Within r²SCAN, rhombohedral Ba$_{3}$P$_{2}$O$_{6}$ [R$\bar{3}$m] is found to have a volumetric mass density of 5.01 g/cm^3 and an atomisation energy per atom of 5.52 eV/atom.
Within HSE06, orthorhombic Tl$_{2}$SrO$_{4}$ [Pnma] is found to have a calculated smallest valence-to-conduction band separation at the same k-point of 1.18 eV and a calculated band gap with SOC of 1.16 eV.
triclinic Tl$_{3}$SiTe$_{3}$ [P$\bar{1}$] was studied in r2SCAN+rVV10, where its net spin moment equals 0.00 μB/atom.
Within r²SCAN, a cubic Ta$_{3}$Al$_{2}$C(211) slab [P4$_{1}$32] is found to have a surface energy of 2.69 J/m^2.
Within r²SCAN, tetragonal Li$_{4}$EuIn [I4/mmm] is found to have an atomic volume of 27.6 Å³/atom.
Within the study of a defect (r2SCAN, against HSE06's band edges), interstitial H in SrCaZn2As3 [C2/m] is found to have a defect formation enthalpy at mid-gap E$_{F}$ under the growth conditions most favourable to the defect of 1.18 eV.
Within r2SCAN+rVV10, against HSE06's band edges, interstitial H (H$_\text{i}$) in trigonal silver dicyanamide (AgC$_{2}$N$_{3}$) [P3$_{1}$21] is found to have an ionisation energy of the defect's deepest level with respect to the closer band edge of 2.14 eV, a donor ionization energy of 2.22 eV, an energy of the defect's acceptor level (E$_{VBM}$ = 0) of 2.29 eV and a H⁺ interstitial formation energy at the valence band edge of -0.54 eV.
Within r2SCAN+rVV10, trigonal Hf$_{3}$Se$_{5}$ [P31m] is found to have an atomic volume of 27.1 Å³/atom.
a monoclinic Cu$_{2}$HgGeS$_{4}$(032) slab [Pc] was studied in r²SCAN (remark: perhaps lowered by a distortion), where its surface energy equals 0.34 J/m^2.
BeSiP2 [I-42d] (no spin) was studied in r²SCAN, where its volumetric mass density equals 2.46 g/cm^3 and its atomisation energy per atom equals 4.26 eV/atom.
hexagonal Ca$_{3}$AlN$_{3}$ [P6$_{3}$/m] was studied in HSE06, where its calculated E$_{g}$ equals 1.76 eV.
Within r²SCAN, hexagonal Ti$_{4}$MoC$_{5}$ [P6$_{3}$/mmc] is found to have a modulus of elasticity in shear of 208 GPa and a Young's modulus of elasticity of 502 GPa.
Within r2SCAN, harmonic, tetragonal Ti$_{2}$CuSi$_{2}$ [P4/mbm] is found to have a min ω$_{opt}$(Γ) (r2SCAN, < 0 if imaginary) of 115 cm^-1, a r2SCAN frequency of the highest-lying Γ phonon before the LO-TO correction of 502 cm^-1, a lowest phonon frequency at cell-doubling wave vectors from r2SCAN (negative values denote imaginary modes) of -54 cm^-1, a r²SCAN minimum phonon frequency (negative if imaginary, otherwise set to 0) of -54 cm^-1 and a highest phonon frequency calculated with r2SCAN of 502 cm^-1.
GaTcSc₄ [#11] was studied in r²SCAN, where its atomic volume equals 20.0 Å³/atom.
Within HSE06, cubic double perovskite Sr$_{2}$CrTaO$_{6}$ is found to have a calculated E$_{g}$ of 3.79 eV.
The (12-32) surface of Sn3WO6 [R-3] was studied in r²SCAN (remark: a learned potential puts a cut that couldn't be used 0.24 J/m² lower), where its ionization energy (IE) calculated with a semilocal XC functional equals 5.02 eV and its electron affinity (semilocal DFT) equals 4.26 eV.
a perovskite calcium iridate(010) slab was studied in RPBE, where its E$_{ads}$(O) from RPBE equals 1.99 eV.
Within r²SCAN, hexagonal ZrTiInN [P6$_{3}$mc] is found to have a bulk modulus B of 146 GPa.
Within r²SCAN, SrPbLa8Si6O26 [P3] is found to have a ΔE$_{f}$ of -3.45 eV/atom.
Cu9Si [Cmmm] was studied in r²SCAN, where its ΔE$_{f}$ equals -0.02 eV/atom.
rhombohedral Ac$_{6}$PuO$_{12}$ [R$\bar{3}$] was studied in r²SCAN, where its calculated smallest valence-to-conduction band separation at the same k-point equals 1.00 eV.
Within r2SCAN+U, RbBrF4 [I4/mcm] is found to have a ΔE$_{f}$ of -1.75 eV/atom.
Within r²SCAN, a (01$\bar{1}$2)-oriented surface of pyrophanite (manganese titanate) [R$\bar{3}$] is found to have a surface energy of 1.17 J/m^2.
an orthorhombic Ba$_{16}$Cu$_{32}$O$_{31}$S(100) slab [Imm2] was studied in r²SCAN (remark: may be polar), where its surface energy equals 0.82 J/m^2.